1. MoAlB4 in Immm, F substituting for B, 1 in 16: r²SCAN lattice constant a 2.990 Å, lattice constant b 5.221 Å, lattice constant c 6.804 Å, mean distance from the doped site to its 3 nearest neighbours 1.768 Å, change in volume per atom 3.410 %
2. CaFe$_{2}$SiP, (100) thin film, ≈8 Å thick, Ca → Y substitution at the outermost Ca sites: HSE calculated band gap 0.00 eV
3. Zr$_{2}$Nb$_{2}$C$_{3}$(001) surface in C2/m, 10.7 Å thick: GGA-PBEsol work function 3.63 eV
4. CoAg$_{2}$Cu$_{2}$(101) surface in I4/mmm, 8.1 Å thick: r²SCAN net magnetic moment 0.39 μB/atom